orthorhombic Hf4Ti4BiAsSb2 [No. 38] was studied in optB86b-vdW (remark: doubtful: it includes the strain energy of another functional's geometry), where its enthalpy of formation equals -0.5 eV atom⁻¹.

Within DFT-r2SCAN, K2NaSc3Se6 [Cm] is found to have an atomic volume of 25 Å³ per atom.